DFT results

## HfN (Fm-3m), interstitial I, I takes a site of N and pushes that atom out, under 1 bar each of HI and H2, if no compound forms
PBEsol on rescaled r2SCAN geometries results
remark: not checked against measurements; the lowest interstitial has a host atom off its site, which may take a high barrier to reach; the small cell strains the interstitial, raising its energy
log10 of the solubility in I atoms per host atom (100 °C): -194.7
log10 of the solubility in I atoms per host atom (400 °C): -110.1
log10 of the solubility in I atoms per host atom (800 °C): -70.8

## Al (Fm-3m), randomly distributed Hf_Al substitutional defects, defect-to-lattice-site ratio 2.9:100
r2SCAN on PBEsol geometries results
density of states at the Fermi level: 0.40 states/(eV atom)

## baddeleyite-type HfO2, H–Y defect pair (H_i–Y_Hf), +1 charge state, S = 1/2, symmetry close to C1
r2SCAN on HSE06 geometries results
net spin on all the H atoms: 0.00 electrons
net spin on all the Hf atoms: -0.04 electrons
net spin on all the O atoms: 1.05 electrons
net spin on all the Y atoms: 0.00 electrons

## SiH3 adsorbed on Ru/Si-terminated CsCl-type RuSi(110) precovered with 16.5 Ru per nm², surface cell area 0.97 nm²
optB88-vdW//rev-vdW-DF2 results
remark: the same calculation in rev-vdW-DF2 missed its lab check on clean surfaces; the program warned about an electronic state
formation energy (against SiH4(g) and H2(g)): -2.07 eV
change in adsorption energy from the clean surface (positive if weaker): -0.86 eV

## α-cristobalite SiO2(101) with 4.9 single silanols per nm², reaction Mg-O-H* + InMe3 → Mg-O-InMe2* + CH4 (next cycle's ligand exchange; following O-H* + MgCp2 → O-Mg(C5H5)* + CpH and then O-Mg(C5H5)* + H2O → O-Mg(OH)* + CpH; the grafted Mg is bonded to two O and one OH of the surface), 1.63 nm² cell
r2SCAN+rVV10 results
remark: the reference surface relaxed to a lower form; the starting fragment isn't quite the equation's
H-C distance at the transition state (a bond that the reaction forms): 1.41 Å
In-O distance at the transition state (a bond that the reaction forms): 3.12 Å
O-H distance at the transition state (a bond that the reaction breaks): 1.23 Å
In-C distance at the transition state (a bond that the reaction breaks): 2.41 Å
lower bound on the transition state's imaginary frequency: 933 cm-1

## S-substitutional In in freestanding ML 1T-SnS2
dielectric-dependent range-separated hybrid r2SCAN results
remark: the same atoms are lower as another defect; such values missed their lab check
transition level above valence band (+1/0): 2.28 eV
transition level below conduction band (+1/0): 1.30 eV
transition level relative to the vacuum level (+1/0): -5.74 eV
transition level above valence band (0/-1): 2.74 eV
transition level below conduction band (0/-1): 0.85 eV
transition level relative to the vacuum level (0/-1): -5.29 eV

## Mo(110) (clean surface), C atom (bonded to 3 H and C; one of 8 alike) of intact adsorbed Ta(NtBu)(NEt2)3, surface coverage 0.65 nm⁻²
r2SCAN ΔSCF on r2SCAN+rVV10 geometries results
remark: not checked against measurements
initial-state part of the C 1s shift (relative to C bonded to 3 H and C in gaseous Ta(NtBu)(NEt2)3, a weighted mean over 9 such atoms, after adding the adsorbate-free surface's work function): 1.77 eV

## AlH(CH3)2·CH3C(O)OH reactant complex preceding gas-phase protolysis to AlH(CH3C(O)O)(CH3) + CH4, singlet state
r2SCAN-D4//ωB97X-D3(BJ) results
remark: not checked against measurements
enthalpy at 298 K relative to the separated reactants: -100.0 kJ/mol

## indium zinc oxide (amorphous, 5 In per 1 Zn), In atom (neighbours O at 2.11, 2.16, 2.19 and 2.24 Å; H at 1.78 Å; nearest metal In at 3.17 Å; 1.78 Å from the defect) at an O vacancy holding two H (charge +2; as one H on metal and a hydroxyl; the missing O was bonded to 3 In; nearest metals In at 2.0 Å, In at 2.3 Å, In at 2.7 Å, Zn at 2.8 Å and In at 3.5 Å)
HSE06 ΔSCF on r2SCAN geometries results
remark: not checked against measurements; a learned potential made the glass; without the cell's charged background, about 0.2 eV higher per unit of positive charge
core-level In 3d binding-energy shift (relative to its element's mean in the defect-free film): 0.35 eV

## hydroxylated α-Al2O3(1-102), with 4.1 terminal OH and 4.1 bridging OH per nm², after replacing 8.2 OH per nm² by Br, 1.22 nm² surface cell
rev-vdW-DF2//r2SCAN+rVV10 results
remark: a rebuilt layer, which a real surface needn't reach; the starting surface has a lower form
shift of the vacuum level from the unmodified surface (against the potential deep in the slab): 1.77 eV

## amorphous In-Ga oxide (In:Ga = 2:1), O atom (neighbours Ga at 2.07 Å (which has 5 O), In at 2.15 Å (6 O), In at 2.23 Å (5 O), In at 2.30 Å (6 O)), defect-free, quenched sample 5
HSE06 ΔSCF on r2SCAN geometries results
remark: not checked against measurements; a learned potential made the glass
core-level O 1s binding-energy shift (relative to its element's mean in the defect-free film): 0.20 eV

## GaN, P–Mn defect pair (P_N–Mn_Ga), charge 0, spin 2, about C3v symmetry, nucleus: P with 1 Mn at 2.24 Å and 3 Ga at 2.24 Å, part of the defect, 2.24 Å from the atom with the most spin
r2SCAN on HSE06 geometries results
net spin on the atom (in its Voronoi cell): -0.138 electrons

## (010)-oriented α-phase MoO3 (initially adsorbate-free) with 2 Cl substituted per O removed, at 1.5 O removed per nm², reaction O(surface) + 2 HCl(g) → 2 Cl(surface) + H2O(g), 1.29 nm² surface cell
rev-vdW-DF2//r2SCAN+rVV10 results
remark: not checked against measurements; a rebuilt layer, which a real surface needn't reach; the slab may be too thin
mean reaction energy (from zero up to this coverage): 0.32 eV
mean reaction energy (from 0.8 per nm² up to this coverage): 0.05 eV

## ion-pair process e⁻ + SeH(NiPr2)(g) → SeH⁻(g) + NiPr2⁺(g, rearranged) + e⁻
r2SCAN-D4//ωB97X-D3(BJ) results
remark: not checked against measurements
thermochemical threshold energy at 0 K: 4.34 eV

## PtAl (P213), free-standing wire, 2.1 nm across and running along [100],, Al58Pt58 per period, 116 atoms in total
r²SCAN results
remark: this method missed its lab check on elements' work functions
work function: 4.75 eV

## pristine MgO (100) facet, C atom (in a molecule with no bond to the surface; bonded to 3 H and C; one of 2 alike) of intact adsorbed Ru(EtCp)2, surface coverage 0.71 nm⁻²
r2SCAN ΔSCF on r2SCAN+rVV10 geometries results
remark: not checked against measurements
core-level C 1s binding-energy shift (relative to C bonded to 3 H and C in gaseous Ru(EtCp)2): -0.77 eV
initial-state part of the C 1s shift (relative to C bonded to 3 H and C in gaseous Ru(EtCp)2): 0.16 eV
final-state (screening) part of the C 1s shift (relative to C bonded to 3 H and C in gaseous Ru(EtCp)2): -0.93 eV